Simulation summary

Compound; Symmetry; Case; Method; Remark; Result
Fe4TiSi3; P4/mmm; +2% (001) biaxial strain; MACE-MPA-0 (machine-learned potential); -; "energy relative to the unstrained cell 11.95 meV/atom; mean in-plane stress, positive in tension 8.540 GPa"
Sn4Si3; R3m; -; MS-B86bl; doubtful: it includes the strain energy of another functional's geometry; energy of formation 0.19 eV per atom
Sr4Zn8SnGeSi6; I-42m; at a pressure of 5 GPa; r2SCAN; -; density of states within about 0.4 eV of the Fermi level 0.158 states/eV per atom
C6H6Br2N2O; P-1; -; r²SCAN+D3(BJ); -; volume 11.8 Å³ per atom
SrSiO3; Pm-3m; -; r²SCAN0; -; computed band gap 6.32 eV
ordered Sr1.5Ca1.5Sn5; C2; -; PBEsol; -; volume 28.9 Å³ per atom
Pd3Pt2Ni3; R3m; (11-20)-layered antiferromagnetic order; PBEsol; -; volume 13.3 Å³ per atom
Ga6NP4As; P3m1; -; MACE-MPA-0 (machine-learned potential); -; "elastic constant C44 33.22 GPa; Poisson's ratio (Hill average) 0.303; Vickers hardness (empirical estimate) 5.274 GPa; longitudinal speed of sound in a polycrystal 5.298 km/s; transverse speed of sound in a polycrystal 2.818 km/s; elastic Debye temperature 346.2 K"